Calculated properties

PBE0-D3(BJ)/SMD//B3LYP-D4 run on silicon nitride wet-etch step in which aqueous HF with HCl breaks the Si-N bond of the model cluster Si(NH2)(OH)2-NH2, associative mechanism, 3 additional explicit waters, preformed etchant complex at 1 mol/L (remark: this method missed its lab check) finished: Gibbs energy of the reactant complex relative to the separated reactants (25 °C) = -41.2 kJ/mol, Gibbs energy of the first transition state relative to the separated reactants (Si-F forms and H transfer, 25 °C) = -15.0 kJ/mol, Gibbs energy of the first intermediate relative to the separated reactants (adduct, 25 °C) = -61.0 kJ/mol, Gibbs energy of the second transition state relative to the separated reactants (2 H transfers, 25 °C) = -50.0 kJ/mol, Gibbs energy of the second intermediate relative to the separated reactants (adduct, 25 °C) = -51.0 kJ/mol, Gibbs energy of the third transition state relative to the separated reactants (3 H transfers, 25 °C) = -47.8 kJ/mol
ωB97M-V/SMD//B3LYP-D4 run on the aqueous cleavage of the In-N bond of InF2(H2O)-NHIn(OH)2(H2O) (a cluster model of InN) by HF with H3O⁺, 3 further explicit waters, etchant at 1 mol/L, its parts already together, a path on which the metal first binds the new group (remark: this method missed its lab check; includes the metal's uptake of water; the metal may hold too few waters; forms with a further bridge, which can be much lower, were left out) finished: Gibbs energy of the reactant complex relative to the separated reactants (25 °C) = -125.8 kJ/mol, Gibbs energy of the first transition state relative to the separated reactants (In-F forms, 25 °C) = -101.7 kJ/mol, Gibbs energy of the intermediate relative to the separated reactants (with the bond whole and a new group other than water on the metal, 25 °C) = -142.8 kJ/mol, Gibbs energy of the second transition state relative to the separated reactants (In-N breaks and 2 H transfers, 25 °C) = -58.6 kJ/mol, Gibbs energy of the product complex relative to the separated reactants (25 °C) = -157.3 kJ/mol